Simulation summary

r2SCAN+rVV10 run on TiO2 anatase, (001) film clamped to the lattice of LaNiO3, space group I41/amd (remark: not checked against measurements) finished: strain energy relative to the stress-free cell = 4.4 meV per formula unit, mean in-plane stress (positive if tensile) = 2.6 GPa, imposed biaxial strain (positive if tensile) = 0.82 %
PBEsol run on perovskite (SrTiO3)_4 containing 3 substitutional Ba at Sr positions, lowest arrangement found, (111) film at 0% biaxial strain, space group Pm (remark: not checked against measurements; for one orientation of the dopants) finished: strain energy relative to the stress-free cell = -0.3 meV per formula unit, mean in-plane stress (positive if tensile) = -0.1 GPa
PBEsol run on TiO2 with a rutile-type crystal structure, (110) film strained 50% of the way to the lattice of RhO2, space group Cmm2 (remark: not checked against measurements) finished: strain energy relative to the stress-free cell = 20.1 meV per formula unit, mean in-plane stress (positive if tensile) = 1.8 GPa, strain imposed on the film's plane through the basal lattice constant (positive if tensile) = -1.37 %, strain imposed on the film's plane through lattice constant c (positive if tensile) = 2.39 %
PBEsol run on Be-doped rock-salt MgO (4 Be replacing Mg in 16 formula units), one quasi-random cell, (001) film at +2% biaxial strain, space group P1 (remark: not checked against measurements) finished: strain energy relative to the stress-free cell = 10.2 meV per formula unit, mean in-plane stress (positive if tensile) = 4.3 GPa
LDA run on Zr-doped anatase TiO2 (1 Zr replacing Ti per 8 f.u.), (101) film at +2% biaxial strain, space group P1 (remark: not checked against measurements) finished: strain energy relative to the stress-free cell = 24.8 meV per formula unit, mean in-plane stress (positive if tensile) = 5.6 GPa
PBEsol run on TiO2 anatase, (001) film at -0.5% biaxial strain, space group I41/amd (remark: not checked against measurements) finished: strain energy relative to the stress-free cell = 1.5 meV per formula unit, mean in-plane stress (positive if tensile) = -1.4 GPa
LDA run on perovskite (SrTiO3)_4 containing 1 substitutional Ba at Sr positions, (001) film at 0% biaxial strain, space group Pm (remark: not checked against measurements; for one orientation of the dopants; its symmetry isn't settled) finished: strain energy relative to the stress-free cell = 0.0 meV per formula unit, mean in-plane stress (positive if tensile) = -0.1 GPa
PBEsol run on perovskite (SrTiO3)_4 containing 1 substitutional Hf at Ti positions, (111) film at +2% biaxial strain, space group P1 (remark: not checked against measurements; for one orientation of the dopants) finished: strain energy relative to the stress-free cell = 43.5 meV per formula unit, mean in-plane stress (positive if tensile) = 5.6 GPa
r2SCAN+rVV10 run on rutile TiO2 with 2 Al_Ti and 1 V_O per 8-f.u. cell, lowest arrangement found, (110) film at 0% biaxial strain, space group Cm (remark: not checked against measurements) finished: strain energy relative to the stress-free cell = 0.0 meV per formula unit, mean in-plane stress (positive if tensile) = 0.0 GPa
LDA run on perovskite-phase BaTiO3, (001) film clamped to the lattice of SrRuO3, space group P4mm (remark: not checked against measurements) finished: strain energy relative to the stress-free cell = 39.1 meV per formula unit, mean in-plane stress (positive if tensile) = -5.8 GPa, imposed biaxial strain (positive if tensile) = -2.12 %
PBEsol run on NaCl-type MgO, (111) film at 0% biaxial strain, space group Fm-3m (remark: not checked against measurements) finished: strain energy relative to the stress-free cell = 0.0 meV per formula unit, mean in-plane stress (positive if tensile) = 0.0 GPa
LDA run on perovskite-phase SrTiO3, (111) film at +3% biaxial strain, space group Cc (remark: not checked against measurements) finished: strain energy relative to the stress-free cell = 106.4 meV per formula unit, mean in-plane stress (positive if tensile) = 9.5 GPa
PBEsol run on rutile TiO2 supercell (8 formula units) with 1 Al and 1 Ta substituting for Ti atoms, lowest arrangement found, (110) film clamped to the lattice of SnO2, space group P1 (remark: not checked against measurements; functionals give different space groups; for one orientation of the dopants) finished: strain energy relative to the stress-free cell = 308.7 meV per formula unit, mean in-plane stress (positive if tensile) = 18.1 GPa, strain imposed on the film's plane through the basal lattice constant (positive if tensile) = 3.85 %, strain imposed on the film's plane through lattice constant c (positive if tensile) = 8.90 %
LDA run on rutile TiO2 supercell (8 formula units) with 1 Al and 1 Ta substituting for Ti atoms, lowest arrangement found, (101) film clamped to the lattice of MoO2, space group P1 (remark: not checked against measurements; for one orientation of the dopants) finished: strain energy relative to the stress-free cell = 110.3 meV per formula unit, mean in-plane stress (positive if tensile) = 12.2 GPa, strain imposed on the film's plane through the basal lattice constant (positive if tensile) = 5.79 %, strain imposed on the film's plane through lattice constant c (positive if tensile) = -5.83 %
LDA run on perovskite-phase SrTiO3, (111) film clamped to the lattice of SrNbO3, space group Cc (remark: not checked against measurements) finished: strain energy relative to the stress-free cell = 119.7 meV per formula unit, mean in-plane stress (positive if tensile) = 10.0 GPa, imposed biaxial strain (positive if tensile) = 3.19 %
r2SCAN+rVV10 run on Ruddlesden-Popper phase Ba3Hf2O7, (001) film at 0% biaxial strain, space group I4/mmm (remark: not checked against measurements) finished: strain energy relative to the stress-free cell = 0.1 meV per formula unit, mean in-plane stress (positive if tensile) = 0.0 GPa